Computed values

Q: What does r2SCAN meta-GGA give for a Pt interstitial defect (Pt_i) in MgO (Fm-3m) (remark: the spin is unsure; a lower state may be missing; the guest may have taken a host atom's site)?
A: The unpaired electrons (charge +4) is 0.0.

Q: What does ωB97M-V/SMD//B3LYP-D4 give for OH⁻ attack on the germanium model cluster Ge(GeH3)2(OH)-H in water with cleavage of the Ge–H bond (3 additional explicit H₂O, etchant at 1 mol L⁻¹, associative reaction path) (remark: this method missed its lab check; rough, as its top isn't a saddle; ωB97M-V's barriers for Ge and SiGe are far above those from measured etch rates)?
A: The Gibbs energy barrier at 25 °C (largest rise from the reactants or any minimum reached first) is 98.5 kJ/mol, the log10 of the Eyring rate per bond in s⁻¹ (25 °C, 1 mol/L of etchant) is -4.5 and the log10 of the second-order Eyring rate constant per bond in L mol⁻¹ s⁻¹ (25 °C, dilute limit) is -4.5.

Task: estimate the PBEsol + Boltzmann transport result for Li2RhAl (F-43m) (remark: the same calculation in r2SCAN missed its lab check).
Answer: electron mean free path at 295 K, as ρλ over the phonon-limited resistivity 13.5 nm and current-weighted electron mean free path at 295 K 14.0 nm

Task: estimate the HSE06//r²SCAN+rVV10 result for the removal of one surface atom as H2O(g) on aminated monoclinic HfO2(001), with 3.8 bridging NH2 and 3.8 bridging OH per nm², after adsorbing 1.9 HCl per nm² (1.05 nm² cell) (remark: not checked against measurements; a rebuilt layer, which a real surface needn't reach; an upper bound; the starting surface has a lower form).
Answer: removal energy (at the easiest site found, with any ligands taken from the surface) 1.90 eV

Q: What does r²SCAN+rVV10 give for the band of the antisymmetric P-H stretch of PH2 bonded to Si (one mode per cell) at the reacting site after the step PH3(g) → PH2* + H* (at an adatom and the nearest rest atom (bare Si and bare Si)) on clean Si(111)-2×2 with adatoms (slab model with a cell area of 1.5 nm²) (remark: not checked against measurements; this method's intensities are noisy on Si and Ge, and weak ones by twofold or more; the product may have lower forms)?
A: The infrared intensity (per cell, field normal to the surface) is 0.0 km/mol.

Task: estimate the RPBE//rev-vdW-DF2 result for SiF3N(CH3)2(a) → SiF2N(CH3)2(a) + F(a) on the Si-terminated (10-12) face of NbSi2 (remark: the saddle has no imaginary mode on a rigid slab; the surface itself rearranges; DFT didn't follow the whole path).
Answer: energy of the transition state relative to the gas-phase reactant 1.18 eV

Task: estimate the transition-state theory on r²SCAN+rVV10 result for the reaction [CH3O3S]* + Ru(tmm)(CO)3 → [CH3O3S]Ru(tmm)(CO)2* + CO (Ru(tmm)(CO)3 = tricarbonyl(trimethylenemethane)ruthenium) at a full inhibitor layer of methanesulfonic acid (bound by MeSO3H → CH3SO3* + ½ H2; 5.4 per nm²) on Cu (111), bare (1.48 nm² periodic slab, gas held at 10 Pa) (remark: not checked against measurements; an unconfirmed saddle; the reference layer relaxed to a lower form; with estimated vibrations).
Answer: log10 of the net rate per site in s⁻¹, ignoring competing reactions (150 °C) -18.0, log10 of the net rate per site in s⁻¹, ignoring competing reactions (250 °C) -14.7 and log10 of the net rate per site in s⁻¹, ignoring competing reactions (350 °C) -12.4

Q: What does rev-vdW-DF2 give for an interstitial N atom beneath the Ru(0001) surface (weakest-bound N at 5.2 atoms/nm² (3/cell), most stable subsurface site at depth ≤ 2.15 Å, others still adsorbed) (remark: this method missed its lab check on pure metals)?
A: The energy relative to N on the surface is 1.82 eV.

Q: What does HSE06 hybrid DFT give for the polar Pca2₁ phase of HfO2 with 6.25 cat.% Co and compensating vacancies on 3.12% of O sites (0 GPa, Hf30Co2O62 quasirandom supercell, single configuration, single domain, 1-axis on the long axis, 3-axis on the polarization vector as defined from cubic fluorite) (remark: not checked against measurements)?
A: The elastic constant C44 is 85 GPa, the elastic constant C55 is 73 GPa and the elastic constant C66 is 112 GPa.

Task: estimate the r²SCAN+rVV10//rev-vdW-DF2 result for the reaction Al(CH3CH(CH2)CH3)Cl* → AlCl* + CH3CH(CH2)CH3* on Al/Ir-terminated IrAl(110) (remark: this method puts whole depositions too far uphill).
Answer: reaction energy (each species adsorbed separately) -0.34 eV

Task: estimate the optB88-vdW//rev-vdW-DF2 result for Al(acac)(N(CH3)2)2 on the mixed Al/Ni termination of NiAl(110) (acac: acetylacetonate) (remark: the same calculation in rev-vdW-DF2 missed its lab check on binding energies).
Answer: harmonic free energy of adsorption at 10 Pa (200 °C) -0.57 eV, harmonic free energy of adsorption at 10 Pa (300 °C) -0.24 eV and harmonic free energy of adsorption at 10 Pa (400 °C) 0.09 eV

Task: estimate the PBEsol ΔSCF on r²SCAN+rVV10 geometries result for a Cl atom (no bond to the surface; accepting 2 H bonds from N, accepting an H bond from O) of reacted HCl (split into Cl (with no bond to the surface) and H (on N)) on amorphous Si2N2O with 1.7 NH2, 3.4 OH and 3.4 NH per nm² (adsorption density 0.85 nm⁻²) (remark: its lab check passed, but had no case like this; one small patch, and a learned potential made the glass; the surface is metastable, as it has a lower form; other products may be lower).
Answer: core-level Cl 2p3/2 binding energy (from the vacuum level of the adsorbate-free surface, calibrated to one measured line) 202.08 eV

Q: What does transition-state theory on rev-vdW-DF2//r²SCAN+rVV10 give for the reaction N-H* + MoCl5 → N-MoCl4* + HCl at a full inhibitor layer of CF3C2H4SH (bound by CF3C2H4SH + NH2* → C3H4SF3* + NH3; 3.4 per nm²), less one molecule per cell, on amorphous Si3N4 with 4.3 NH2 and 4.3 NH per nm² (1.16 nm² cell, gas at 10 Pa) (remark: not checked against measurements; from a constrained structure, not a true saddle; its edge-sharing tetrahedra may be unusually reactive; one patch of a glass that a learned potential made; the reference layer relaxed to a lower form; the slab has a lower form; with estimated vibrations)?
A: The log10 of the net rate per site in s⁻¹, ignoring competing reactions (250 °C) is -2.2, the log10 of the net rate per site in s⁻¹, ignoring competing reactions (400 °C) is -2.2 and the log10 of the net rate per site in s⁻¹, ignoring competing reactions (550 °C) is -2.1.

Task: estimate the r²SCAN-D4//ωB97X-D3(BJ) result for the gas-phase reaction Hf(CH3)2Cp2 + HOSiH2OSiH2OH → Hf(OSiH2OSiH2OH)(CH3)Cp2 + CH4 (path: proton relay through the neighboring OH; second reactant: a molecular model of a pair of neighbouring silanols; surface modeled: silica) (remark: not checked against measurements; the direct proton transfer may be lower).
Answer: activation enthalpy at 298 K (from separated reactants, singlet path) -0.6 kJ/mol

Task: estimate the r²SCAN with spin–orbit coupling result for WAlB (Cmcm) (remark: not checked against measurements).
Answer: electron-phonon coupling constant λ 0.251, transport electron-phonon coupling constant λ_tr (along a) 0.249, transport electron-phonon coupling constant λ_tr (along b) 0.271, transport electron-phonon coupling constant λ_tr (along c) 0.247 and logarithmic average phonon energy ω_log 24.4 meV

Task: estimate the B2GP-PLYP-D3(BJ)//ωB97X-D3(BJ) result for the ionizing electron–Co(SiH3)(CO)4 collision in the gas phase that yields the Co(CO)4 cation, a neutral SiH3 fragment and 2 free electrons (remark: not checked against measurements; the double hybrid and the other functionals disagree; a ground state's spin is unsure).
Answer: thermochemical threshold energy at 0 K 12.05 eV